Calculated properties

formula & functional & remark & energy difference between substitutional Co and the most stable state of Co there [eV] & energy of the Co_Ru–V_Ru pair relative to the most stable Co state there [eV] & energy of interstitial or interstitialcy Co above the most favourable Co configuration there [eV] \\
\hline
Co diffusion along the (21-31) twin boundary in hcp Ru & r2SCAN & this method missed its lab check & 0.00 & 1.49 & 0.90 \\